Simulation summary

DFT (r2SCAN) predicts that Co on the Al site at the coincidence interface between NiAl(110) and Ta-terminated TaN(0001) in the WC structure (1 solute per 1.51 nm², 13:20 surface unit cell match, twist angle 16.1°, TaN strain 1.5% and -0.6%) (remark: not checked against measurements; an idealized interface, with no sites tried inside the TaN; the host has moments that may be an artifact; its electronic state is unsure; the conductor would break within itself first) has a free-surface segregation energy from a substitutional site in bulk NiAl (negative if bound), solute on the NiAl fracture surface of 0.00 eV.